Compound & Space group & Case & experiment & Method & Remark & Computed energy band gap [eV] \\
\hline
C₆H₈N₂ & P2₁/c & at 3 GPa & - & GW (G₀W₀@r2SCAN) & - & 4.82 \\
SnV₂S₅Te & P3m1 & +1% biaxial strain in the (0001) plane & - & HSE06+D3(BJ) & - & 0.00 \\
Zn₂Ge₃ & C2/m & - & - & HSE06 & - & 0.00 \\
SnGe₂C & P3m1 & - & - & mBEEF & - & 0.00 \\
C₂H₆Cd & P2₁/c & at 2 GPa & - & M08-SO & - & 6.79 \\
CaCu₄In & F-43m & at 2 GPa & - & GGA-PBEsol & - & 0.00 \\
Mg₆ZnGa₂ & P-62m & - & - & HSE06 & - & 0.00 \\
In₂AlP₂As & P3m1 & - & - & HSEsol & - & 1.29 \\
C44H34N2O6 & P-1 & - & - & r2SCANh & - & 1.44 \\
C₁₀H₄As₂S₂ & P2₁/c & - & - & HSE06+D3(BJ) & - & 1.94 \\
Nb₂NiAl₃ & P6₃/mmc & +2.4% biaxial strain in the (10-10) plane & - & HSE06 & - & 0.00 \\
Mg₂Sn₄Se₅Te & P3m1 & - & - & HSE06 & doubtful & 0.25 \\
LuPo & P6₃/mmc & - & - & HSE06 & - & 0.00 \\
B1 AgCl & - & - & band gap = 3.3 eV (rock-salt, indirect) & HSE06@PBE & - & 2.34 \\
Ti4NiGaN2 & P-6m2 & -1.5% uniaxial strain along [1-100] & - & mTASK & - & 0.00 \\
Ru₄Si₃Ge & R3 & +2.4% uniaxial strain along [1-100] & - & r2SCANh & doubtful & 0.58 \\
La2HfO2 & I4/mmm & - & - & r²SCAN & - & 0.00 \\
anti-CdCl2-type Cs₂O & - & - & band gap = 2.0 eV (approximate) & SCAN & - & 1.29 \\
C₁₆H₄F₆P₂Se₂ & P-1 & - & - & r2SCAN+D3(BJ) & - & 1.52 \\
BaMnOsO6 & P312 & spins up-up-down & - & TM & - & 0.00 \\
Cs₃KAg₂Sb₂ & Pm & - & - & GGA-PBEsol & - & 1.09 \\
C₃HClTe₃ & P2₁/c & - & - & evGW0@r2SCAN & - & 1.95 \\
Mg₄Cd₂STe₅ & P3m1 & - & - & optB88-vdW & - & 0.00 \\
pyrite-type SiO₂ & Pa-3 & - & SiO2 (amorphous, fused silica): band gap = 9.0 eV (298 K) & LDA & - & 4.72 \\
Ba₇Sb₃N₂ & I4/mmm & at 3 GPa & - & GGA-PBEsol & - & 0.00 \\
CsOsBr₆ & R-3m & at 1 GPa & - & BLYP & doubtful: the gap is so narrow that the bands may be crossed or inverted & 0.09 \\
Fr2PtF6 & Fm-3m & - & - & r²SCAN & - & 3.16 \\
SbSO & I4/mmm & at 6 GPa & - & MGGAC & - & 0.00 \\
ZnMn₂SnO₆ & R3 & spins alternating (0001) planes & - & GW (G₀W₀@r2SCAN) & - & 2.00 \\
Ge₂N₂O & Cmc2₁ & +0.75% uniaxial strain along [100] & - & HSE06 & - & 4.47 \\
Ag3InAl2Se6 & I-4 & at 6 GPa & - & GGA-PBEsol & - & 0.87 \\
AgSc2AlO5 & P3m1 & - & - & r²SCAN & - & 0.68 \\